SnWS2Se2 (P-3m1, trigonal) by r2SCAN+rVV10 -> calculated band gap 0.0 eV
Ta (Im-3m, cubic) by r²SCAN -> crystallographic density D_x 16.65 g/cm³, average nearest-neighbor distance 2.862 angstrom, cell length a 3.305 angstrom, average nearest-neighbor distance at the 8-coordinate Ta site 2.862 angstrom; vs experiment: density 16.4 g/cm³ (298 K), a = 3.3 Å (bcc, bulk)
Sn3PbO8 (Pm, monoclinic), +2% biaxial (001) strain at constant perpendicular cell length by SCAN+rVV10 -> strong-absorption onset (α = 10 μm⁻¹) 2.357 eV, R(589 nm) 18.71 %, 589 nm refractive index 2.459, imaginary part of the refractive index at 589 nm 0.367, 193 nm refractive index 1.910, imaginary part of the refractive index at 193 nm 0.643
WO3 (P-421m, tetragonal) by SOGGA11 (remark: doubtful) -> electron effective mass m* 0.28 m_e; vs experiment: WO3 (P21/c): electron mass 0.9 m_e (298 K, approximate value)
Cu8Ga (I4/mmm, tetragonal) by MACE-MPA-0 (machine-learned potential) -> formation energy 0.0 eV atom⁻¹
ordered Hf0.75Zr0.25S1.25Te0.75 (P3m1, trigonal) by MS-PBEl -> density of states N(E) averaged over approximately E_F ± 0.4 eV 0.264 states/eV per atom
MnS2 (P63mc, hexagonal) by rev-vdW-DF2 -> formation energy -0.7 eV atom⁻¹; vs experiment: MnS2 (hauerite, Pa-3): formation enthalpy -223.8 kJ/mol (298 K)
MgLuAg2 (P4/mmm, tetragonal) by PBEsol -> bulk modulus K 75 GPa
ordered Ga0.875Al0.125As0.25Sb0.75 (R3m, rhombohedral) by PET-MAD-S 1.6 (machine-learned potential) -> C44 28.67 GPa, ν_VRH 0.249, empirical-model Hv 4.796 GPa, longitudinal sound velocity v_l (polycrystalline) 4.241 km s⁻¹, transverse wave speed c_T in a polycrystalline solid 2.453 km s⁻¹, θ_D^el 268.8 K
Sc8Fe3RuPd4 (I4/mmm, tetragonal), P = 9 GPa by PBEsol -> density of states N(E) averaged over approximately E_F ± 0.4 eV 0.396 states/eV per atom
CsNa2SbSe4 (I-42m, tetragonal), +0.8% uniaxial deformation along [100] by mBEEF -> electron effective mass m* 1.06 m_e
BeAg2SnTe3S (P1, triclinic) by PBEsol -> V/N 27 Å³/atom